P42/nmc tetragonal HfO₂ containing 6.25% cerium on the metal sites, lattice-matched to the polar phase's (001) plane under +2% biaxial strain, own minimum-energy orientation, cation disorder from a single Hf₃₀Ce₂O₆₄ SQS by r2SCAN+rVV10 (remark: the tetragonal cell is distorted, and is tetragonal only on average) => mean q_B(Ce) 2.41 e, mean q_B(Hf) 2.72 e, mean q_B(O) -1.35 e
P42/nmc tetragonal Hf₀.₅Zr₀.₅O₂ containing 6.25% cerium on the metal sites, lattice-matched to the polar phase's (001) plane under -2% biaxial strain, own minimum-energy orientation, cation disorder from a single Hf₁₅Zr₁₅Ce₂O₆₄ SQS by r2SCAN+rVV10 => mean q_B(Ce) 2.41 e, mean q_B(Hf) 2.73 e, mean q_B(Zr) 2.70 e, mean q_B(O) -1.35 e
antipolar Pbca phase of HfO₂ with 25% Ce substitution on the cation sublattice, zero stress, one Hf₂₄Ce₈O₆₄ special quasirandom structure (SQS) by r2SCAN+rVV10 => mean q_B(Ce) 2.41 e, mean q_B(Hf) 2.73 e, mean q_B(O) -1.32 e
polar Pca2₁ phase of ZrO₂ with 6.25 cat.% Ce, lattice-matched to the polar phase's (111) plane under -1% biaxial strain, own minimum-energy orientation, cation disorder from a single Zr₃₀Ce₂O₆₄ SQS by r2SCAN+rVV10 => mean q_B(Ce) 2.41 e, mean q_B(Zr) 2.69 e, mean q_B(O) -1.34 e
polar Pca2₁ phase of HfO₂ with 9.38 cat.% Ce, zero stress, one Hf₂₉Ce₃O₆₄ special quasirandom structure (SQS) by r2SCAN+rVV10 => mean q_B(Ce) 2.41 e, mean q_B(Hf) 2.73 e, mean q_B(O) -1.35 e
polar orthorhombic (Pca21) ZrO2 with Ce on 12.5% of the cation sites, stress-free, one quasi-random Zr28Ce4O64 cell by r2SCAN+rVV10 => mean q_B(Ce) 2.41 e, mean q_B(Zr) 2.69 e, mean q_B(O) -1.33 e
Ce-doped monoclinic ZrO₂ (P21/c) with 12.5% of cation sites substituted, lattice-matched to the polar phase's (001) plane under 0% biaxial strain, own minimum-energy orientation, cation disorder from a single Zr₂₈Ce₄O₆₄ SQS by r2SCAN+rVV10 => mean q_B(Ce) 2.41 e, mean q_B(Zr) 2.68 e, mean q_B(O) -1.32 e
P21/c HfO₂ with 12.5% Ce on the cation sublattice in a layered arrangement that sequentially fills neighboring cation planes normal to the polar-phase a axis, relaxed lattice, Hf₂₈Ce₄O₆₄ simulation cell by r2SCAN+rVV10 => mean q_B(Ce) 2.41 e, mean q_B(Hf) 2.72 e, mean q_B(O) -1.34 e
antipolar Pbca phase of ZrO₂ with 18.8% Ce substitution on the cation sublattice, zero stress, one Zr₂₆Ce₆O₆₄ special quasirandom structure (SQS) by r2SCAN+rVV10 => mean q_B(Ce) 2.41 e, mean q_B(Zr) 2.69 e, mean q_B(O) -1.32 e
polar orthorhombic (Pca21) Hf0.5Zr0.5O2 with Ce on 18.8% of the cation sites, stress-free, one quasi-random Hf13Zr13Ce6O64 cell by r2SCAN+rVV10 => mean q_B(Ce) 2.41 e, mean q_B(Hf) 2.73 e, mean q_B(Zr) 2.69 e, mean q_B(O) -1.33 e